## InGa3Sb2As2 (space group R3m)
r²SCAN+D3(BJ) results
enthalpy of formation: -0.28 eV atom⁻¹

## SnCl4 (space group P-43m)
HSE06+D3 results
calculated Eg (direct): 4.868 eV

## MgS (space group P4_2/mnm, tetragonal), under biaxial strain of -2% in the (110) plane
hybrid DFT (HSE06) results
calculated Eg (direct): 4.562 eV

## In4GaP3Sb2 (space group R3m, rhombohedral), external pressure of 8 GPa
DFT (r2SCAN) results
remark: without LO-TO splitting
highest Γ-point phonon frequency: 366 cm-1

## Sn2Ge2SSe3 (space group R3m, rhombohedral)
SCAN+rVV10 results
calculated Eg (direct): 0.411 eV

## Ir5Ni (space group P4/mmm, tetragonal)
AM05 results
calculated energy band gap: 0.00 eV

## K2BaTa2O7 (space group I4/mmm), at 4 GPa
hybrid DFT (HSE06) results
volume strain εV: -3.432 %

## Ti3N4 (space group I-43d, cubic), in the Zr3N4 lattice
DD-RSH-CAM results
calculated energy band gap: 1.23 eV
experiment: unstrained Ti3N4 (phase not stated): optical gap = 0.93 eV

## Cd2Zn4S2TeSe3 (space group C2, monoclinic)
DFT (PBEsol) results
softest optical mode frequency at q = 0 (negative if unstable): 51.09 cm-1

## La2Zn2AsSbO2 (space group P4mm)
DFT (r2SCAN) results
softest optical mode frequency at q = 0 (negative if unstable): 57.69 cm-1
orientation-averaged phonon thermal conductivity at 300 K: 4.521 W/m-K
κL perpendicular to c at 300 K: 5.665 W/m-K
lattice thermal conductivity in the c direction at 300 K: 2.233 W/m-K
isotropic average of the lattice thermal conductivity tensor at 300 K in the absence of isotopic disorder: 4.546 W/m-K

## Zr4Mo (space group C2/m, monoclinic)
DFT (r2SCAN) results
D_calc: 7.154 g/cm³
mean nearest-neighbour distance: 2.813 Å
lattice parameter a: 14.19 Å
b lattice parameter: 4.817 Å
c-axis lattice parameter: 3.134 Å
angle between the a and c axes of the conventional cell: 93.35 °

## La4SeS3Cl4 (space group Pm, monoclinic)
DFT (PBEsol) results
calculated energy band gap: 1.41 eV

## TaNb2P3 (space group I4_1md, tetragonal)
WC results
remark: doubtful: it includes the strain energy of another functional's geometry
enthalpy of formation: -1.06 eV atom⁻¹

## MoNb3C2N2 (space group P4/mmm, tetragonal)
DFT (PBEsol) results
volume: 10.6 Å³/atom

## IrAu3 (space group Pm-3m, cubic)
MS2 results
calculated energy band gap: 0.00 eV

## YAsO2F2 (space group P-4m2, tetragonal)
SevenNet-0 (machine-learned potential) results
enthalpy of formation: -2.47 eV atom⁻¹